formula; space group; case; theory; remark; result
SiHCl3 on Mo(110); -; -; r2SCAN+rVV10//rev-vdW-DF2; "the same calculation in rev-vdW-DF2 missed its lab check on binding energies; some starts fell apart, so it may be short-lived"; "harmonic Gibbs free energy of adsorption at 10 Pa and 200 °C 0.47 eV; harmonic Gibbs free energy of adsorption at 10 Pa and 300 °C 0.71 eV; harmonic Gibbs free energy of adsorption at 10 Pa and 400 °C 0.95 eV"
interstitial Ge in amorphous Ti37Al27C36; -; relaxation started from the biggest holes in the network, averaged over sites; RPBE on r2SCAN geometries; "the same calculation in r2SCAN missed its lab check; a learned potential made the glass; other atoms move most in some hops; single hops understate the barrier to diffusion"; "smallest single-jump activation barrier 0.87 eV; solution energy at the saddle point of the lowest-barrier hop, relative to bulk Ge 1.40 eV"
an N dangling bond (backed by two Si) with added H near the interface of Si3N4 on Si(001); -; 4.4 Å into the amorphous Si3N4 from interface 1; DFT-r2SCAN; "one site in one model; a lower structure may be missing; not checked against measurements"; "dissociation energy to release a free H atom with the Fermi level at the VBM of Si (positive if bound) 4.22 eV; E_bind (isolated H atom reference, EF = EV + Eg/2 of Si, > 0 if bound) 3.84 eV; H binding energy with respect to the isolated atom, Fermi energy at the conduction-band edge of Si (positive if binding is favourable) 3.46 eV"
gaseous RuF2(CO); -; name: carbonyldifluororuthenium; binary-encounter-Bethe (BEB) theory on Hartree-Fock orbitals with an ωB97M-V threshold; "not checked against measurements; Hartree-Fock's electronic state may differ from DFT's"; "total electron-impact ionization cross section at 70 eV 8.14 Å²; total electron-impact ionization cross section at 100 eV 8.63 Å²; total electron-impact ionization cross section at 200 eV 7.80 Å²; total electron-impact ionization cross section at 500 eV 5.09 Å²; total electron-impact ionization cross section at 1000 eV 3.23 Å²"
beta-Si3N4; -; platinum-on-silicon substitution, net magnetization 0 μB (q = -2), 1 μB (q = -3); DFT-HSE06; the spin is unsure; "mass-weighted atomic displacement between the relaxed -2 and -3 charge states 4.46 amu^½ Å; maximum ionic displacement between the -2 and -3 charge states 0.59 angstrom"
monoclinic ZrO2; P21/c; Ge on Zr's site, net spin 0 μB at charge 0 and 1 μB at charge -1; DFT-HSE06; "one charge is never the lowest (negative U); the host also self-traps holes; from an extrapolated curve; such barriers missed their lab check, and real ones can be far lower"; non-radiative hole-capture barrier by Marcus theory, starting from charge state -1 0.68 eV
amorphous indium zinc oxide (In:Zn = 5:1 in atomic ratio) with interstitial oxygen; -; site whose q = 0 relaxed structure is a peroxide, In–O distances 2.12 and 2.19 Å to one O and 2.18 and 2.42 Å to its partner, n-type limit with EF at the CBM, ½O2 reservoir; DD-PBE0; "a learned potential made the glass; not checked against measurements, and a related check on crystals missed; a single hole may be bound too weakly; one site in one model"; E_form, charge state -1 0.75 eV
gas-phase ligand-exchange reaction MoF5 + Si2H6 → MoHF4 + SiH3SiH2F; -; -; r2SCAN-D4//ωB97X-D3(BJ) (ωB97X-V for some structures); not checked against measurements; enthalpic barrier at 298 K from infinitely separated reactants along the doublet reaction path 38.3 kJ/mol
the first transition state in the aqueous cleavage of the Si-N bond of Si(NH2)2(OH)-NHSiH3 (a cluster model of silicon nitride) by HCl; -; "3 further explicit waters, etchant at 1 mol/L, its parts already together, associative path; at this point: Si-O forms and 3 H transfers"; ωB97M-V/SMD//B3LYP-D4; -; "WBI of the Si–N bond to the leaving group 0.77; IAO atomic charge at the Si centre 1.76 e; IAO charge q(N) of the leaving atom -1.19 e; bond order (Wiberg) of the nascent Si–O bond 0.47"
near-interface Si dangling bond with Si-Ge, Si-O and Si-Si back bonds in the stack of SiO2 on Si0.5Ge0.5(001) biaxially strained to match Si; -; 0.7 Å into the Si0.5Ge0.5 from interface 2, total charge +1, reaction: among the atoms of Si-H + H in a bond of the channel, a step that breaks Si-H and Si-H and forms Si-Si and H-H; HISS; "one path at one site in one model; a more direct path may be much lower; the H2 is bound to the site; the same calculation in HSE06 missed its lab check"; "forward activation energy 1.32 eV; barrier height for the reverse reaction 0.86 eV"
gas-phase ion-pair formation e⁻ + Mo(NtBu)2 → Mo(NtBu)⁻ + NtBu⁺ (rearranged) + e⁻; -; -; r2SCAN-D4//ωB97X-D3(BJ); "not checked against measurements; a ground state's spin is unsure"; minimum energy thermochemically required for the reaction at 0 K 9.94 eV
monoclinic HfO2; -; defect pair of a nitrogen-on-oxygen substitution and a fluorine-on-oxygen substitution, ground-state structure at each charge state q; DD-r2SCAN; "the pair may not be bound; not checked against measurements"; "V_rel (q = +3, EF = VBM) 2.8 Å³; relaxation volume ΔV_rel of the +3 charge state, Fermi energy at the conduction band edge 6.5 Å³"
gaseous SnCl2(NEt2); -; name: dichloro(diethylamido)tin; ωB97M-V//ωB97X-D3(BJ); -; "N 2p character of the excess-electron orbital in the relaxed anion 72 %; H 1s character of the excess-electron orbital in the relaxed anion 11 %; C 2p character of the excess-electron orbital in the relaxed anion 6 %; Cl 3p character of the excess-electron orbital in the relaxed anion 5 %; RMS radius of the excess-electron orbital in the relaxed anion 1.6 angstrom"
SiH3 on a C54 TiSi2(131) surface terminated by both Si and Ti atoms (indexed with a < b < c); -; -; rev-vdW-DF2; this method missed its lab check; formation energy ΔEf with respect to gaseous SiH4 and H2 -1.44 eV
Si–O bond hydrolysis of the low-k SiCOH model cluster Si(OSiH3)(CH3)2-OSiH3 in liquid water; -; 3 additional explicit water molecules, pure water, associative mechanism; ωB97M-V/SMD//B3LYP-D4; "this method missed its lab check; the change with temperature is unreliable"; "activation free energy at 80 °C (largest rise from the reactants or any earlier minimum) 139.7 kJ/mol; log10 k (Eyring, per bond, k in s⁻¹, 80 °C, pure water) -7.8; activation free energy at 160 °C (largest rise from the reactants or any earlier minimum) 154.8 kJ/mol; log10 k (Eyring, per bond, k in s⁻¹, 160 °C, pure water) -5.7"
(001)-oriented SrRuO3/P4mm-BaTiO3/SrRuO3 heterostructure with RuO2-terminated electrodes under short-circuit boundary conditions; -; 17 cation planes thick, ending in BaO, cubic perovskite SrRuO3 strained to fit the film, abrupt single-domain model, with Ca in place of all the outermost cations at its top interface, polarized away from the top interface, at the interface that the polarization points away from; r2SCAN+rVV10; not checked against measurements; "interlayer spacing between the last cation layer of the film and the first electrode layer 2.03 angstrom; buckling of the interfacial electrode plane 0.00 angstrom; σ_Bader (electrode half next to the interface) -1.23 e/nm²; mean O Bader charge (outermost O sites of the film) -1.14 e; maximum height of the film's O atoms above its outermost cation plane 0.13 angstrom"
wurtzite GaN doped with 8.33% Gd on the cation sites; -; single-domain (0001) epitaxial film, +2% biaxial strain, alloy modeled by one Ga44Gd4N48 SQS; DFT (LDA); not checked against measurements; "stiffness coefficient C11 294 GPa; stiffness coefficient C12 112 GPa; stiffness coefficient C13 101 GPa; stiffness coefficient C33 307 GPa; stiffness coefficient C44 89 GPa"
single gas-phase pair of neutral Zn and Sr atoms; -; lowest-energy electronic state found; scalar-relativistic r2SCAN; -; "HOMO eigenvalue at an interatomic distance of 3.25 Å -3.36 eV; HOMO eigenvalue at an interatomic distance of 3.5 Å -3.43 eV"
the reaction Al(C2H5)3Cl* → Al(C2H5)3* + Cl* on Al-terminated Al3Ta(110); -; -; harmonic transition-state theory on optB88-vdW//rev-vdW-DF2; "the same calculation in rev-vdW-DF2 missed its lab check on barriers; the barrier may be too low, as DFT didn't follow the whole path"; "log10 of the forward rate constant in s⁻¹ at 200 °C 8.2; log10 of the forward rate constant in s⁻¹ at 300 °C 9.1; log10 of the forward rate constant in s⁻¹ at 400 °C 9.8; log10 of the reverse reaction rate per site in s⁻¹ at unit coverages and 300 °C 9.2"
amorphous In-Ga-Zn-O (In:Ga:Zn = 4:2:3); -; Ga atom (bonded to 5 O at 1.83 to 2.01 Å), quenched structure 5, no defects; LAK on r2SCAN geometries; "such values missed their lab check; a learned potential made the glass"; ⁷¹Ga quadrupole coupling constant (C_Q) 9.1 MHz
gaseous ZrCl4(OMe2); -; name: tetrachloro(dimethyl ether)zirconium; PBE0-D3(BJ)//ωB97X-D3(BJ); not checked against measurements; "vertical IE 10.52 eV; AIE 9.62 eV; vertical EA 0.84 eV; adiabatic electron affinity Eea 1.25 eV; vertical detachment energy (VDE) of the anion 1.61 eV"
aluminum cluster containing 3 atoms on alpha-cristobalite SiO2(101), single silanol density 4.9 per nm²; -; not reacted with the substrate; r2SCAN+rVV10; "this method missed its lab check; may include a change of the surface itself; rests on an intact structure that is metastable against reacting with the surface"; energy of the heaped or upright form less the flat-lying form -0.20 eV
the gas-phase dissociative ionization e⁻ + ZnCl(OH) → Zn(OH)⁺ + Cl + 2 e⁻; -; -; CCSD(T)//ωB97X-D3(BJ); not checked against measurements; minimum energy thermochemically required for the reaction at 0 K 13.16 eV
gas-phase dissociation ZnEt2(AsH3) → ZnEt2 + AsH3; -; -; r2SCAN-D4//ωB97X-D3(BJ); not checked against measurements; bond dissociation energy at 0 K 0.11 eV
a-Ga2O3; -; "Ga atom (with a share of the trapped electrons; neighbours O at 1.88, 1.96, 1.97 and 2.18 Å; nearest metal Ga at 2.41 Å; 3.43 Å from the defect) at interstitial H (charge -1; as a hydroxyl; nearest metals Ga at 2.2 Å, Ga at 2.7 Å, Ga at 3.0 Å, Ga at 3.2 Å and Ga at 3.3 Å)"; HSE06 on r2SCAN geometries; "such values missed their lab check; a learned potential made the glass; metals trap two of the electrons, and in HSE06 such forms are almost never as stable as charge +1; includes a lasting rearrangement of the glass"; "⁷¹Ga quadrupole coupling constant (C_Q) -27.6 MHz; EFG asymmetry parameter η 0.40"
atomic H/AlN(10-10), clean surface; -; coverage of 1.08 nm⁻²; r2SCAN+rVV10; -; "net QTAIM charge of the adsorbate 0.35 e; vacuum level shift upon adsorption 0.16 eV; adsorbate magnetic moment, Hirshfeld spin analysis, magnitude 0.02 μB"
NH3 on Ru(0001) at an initial Cp coverage of 1.3 nm⁻²; -; slab area 1.59 × 10⁻¹⁴ cm² per cell; RPBE//rev-vdW-DF2; the same calculation in rev-vdW-DF2 missed its lab check on clean surfaces; ΔE_ads (negative for stable adsorption) -0.47 eV
clean Si0.75Ge0.25(001)-(2×1) at the in-plane lattice constant of Si (−1.0% strain); -; reaction BH3(g) → BH2* + H* (dissociative adsorption) at the two atoms of one dimer (bare Si and bare Si), slab model with a 2.36 nm² lateral cell; rev-vdW-DF2//r2SCAN+rVV10; "r2SCAN+rVV10 missed its lab check on barriers; one random arrangement of the alloy"; "forward reaction barrier from the adsorbed state 0.09 eV; TS energy vs. separated reactants -1.83 eV; activation energy for the back reaction 0.03 eV"
a-SiOₓ (x = 1.5, Si44O66 model); -; reaction Si-O + HF → Si-F + H-O of one molecule with one Si-O bond, attack on Si bonded to 3 O and 1 Si at one representative 1.63 Å bond, leaving O bonded to 2 Si, 146° bond angle at that O; r2SCAN on r2SCAN+rVV10 geometries; "not checked against measurements; the glass is a bond-switching model"; relative energy ΔE of the reactant complex (free gas + empty glass = 0) -0.28 eV
dissociative electron attachment to gas-phase SiCl2(py) yielding SiCl2⁻ and pyridine; -; py: pyridine; B2GP-PLYP-D3(BJ)//ωB97X-D3(BJ); not checked against measurements; minimum energy thermochemically required for the reaction at 0 K -0.09 eV
pair of adjacent S vacancies in the same plane of a freestanding puckered SnS monolayer; -; -; rev-vdW-DF2; "the same atoms are lower as another defect; an unsure charge correction; such values missed their lab check"; "ε(0/2+) − Ev 0.47 eV; Ec − ε(0/2+) 1.03 eV; ε(+2/0) vs. vacuum -4.32 eV"
clean Pt(111); -; one impact of a neutral 6.8 eV Xe atom, incident at 30° from the normal, on a line that passes 0.39 Å from Pt at the top and 0.99 Å from Pt 2.3 Å below the top, slab at 0 K; r2SCAN molecular dynamics; one trajectory, not a mean; "maximum penetration depth of Xe below the topmost surface atom (negative if above it) -1.84 angstrom; closest-approach distance r_min of the projectile to any platinum atom 2.06 angstrom; energy of the most energetic Pt recoil in the target 3.29 eV"